Computed values

F at the interface of a Σ13 (431)[-111] symmetric tilt bicrystal of fcc Cu (areal solute density 1.02 atoms/nm²) was studied in GGA-PBEsol (remark: the same calculation in r2SCAN missed its lab check), where its segregation energy from its most stable site in bulk Cu (negative if bound) (most stable site) equals -1.27 eV.